| Formula | Symmetry | Case | Theory | Strain energy per atom [meV/atom] | Average of the two in-plane principal stresses (tension taken as positive) [GPa] |
|---|---|---|---|---|---|
| InAl2PAs2 | Imm2 | (010) plane strained biaxially by -2.4% | GFN1-xTB (tight binding) | 8.432 | -2.390 |
| BiNiO3 | R3c | (11-20) plane strained biaxially by +3% | SevenNet-l3i5 (machine-learned potential) | 11.15 | 4.636 |